Computed values

Compound; Space group; Theory; Remark; Result
CdHg3Te4; Pmn2_1; GW (G₀W₀@HSE06); -; "calculated minimum direct band gap 0.44 eV; renormalisation factor Z at the valence-band maximum 0.73; quasi-particle pole strength at the conduction band bottom 0.75"
Ni3Ca; R-3m; r2SCAN; -; bulk modulus K 116 GPa
Nb2Co3Ga2; R3m; r2SCAN; metallic, and in good metals electrons carry most of the heat; "bulk-to-shear modulus ratio 1.96; longitudinal wave speed cL 6.07 km/s; sound velocity vT (shear mode) 3.35 km/s; average sound velocity 3.73 km/s; Debye temperature 461 K; κL,min 1.2 W/(m·K)"
C12H22O6Zn; P-1; HSE06; -; "calculated minimum direct band gap 4.35 eV; calculated band gap with SOC 4.26 eV"
SrAgZnGe2; I-4m2; r2SCAN; -; "plasma frequency ωp 4.64 eV; vF,rms 8.91 ×10⁵ m/s; electrical resistivity times electron MFP 20.8 ×10⁻¹⁶ Ω m²; ωp,min 4.32 eV; ħω_p (max) 4.79 eV; ρλ product along the best axis 20.0 ×10⁻¹⁶ Ω m²"
Pt4MgY; F-43m; r2SCAN; -; "shear modulus 68.5 GPa; Young's modulus E 182 GPa; Poisson's ratio σ 0.33; crystal density 13.8 g cm⁻³; bulk modulus under hydrostatic loading 177 GPa; AU 0.21"
CuMg(SeO4)2; P21/c; r2SCAN+U; -; "E_above_hull 0.0 meV/atom; crystal density 4.12 g cm⁻³"
YHCl2; P6_3/mmc; r2SCAN+rVV10; -; ΔE(VB1–VB2) 0.23 eV
AlGaZn2Sr; Imm2; r2SCAN; -; bulk resistivity times mean free path along the axis where the product is largest 14.2 ×10⁻¹⁶ Ω m²
In3MgBa2Ge4; P-4m2; r2SCAN; -; average interband ε₂ between 800 and 2500 nm 17
BiRbBr4; C2/c; r2SCAN+rVV10; -; ΔHf -1.21 eV per atom
Gd5Po2O10Cl3; C2/m; r2SCAN; -; magnetic moment 0.00 Bohr magnetons per atom